Calculated properties

Q: What does r²SCAN give for Re3VS4Te4 (space group R3m)?
A: The theoretical energy gap is 0.00 eV.

Task: estimate the GGA-PBEsol result for VNbCN (space group C2/m) (at 6 GPa).
Answer: theoretical energy gap 0.00 eV

Task: estimate the vdW-DF2 result for BaLaFeSnO6 (space group Pc) (no spin).
Answer: theoretical energy gap 0.00 eV

Task: estimate the HSE result for ScBi3Ti2O9 (space group C2/m) (remark: doubtful).
Answer: theoretical energy gap 0.31 eV